SCAN predicts that SrCaAs2 in P-6m2 has an average volume per atom of 28.7 Å3/atom.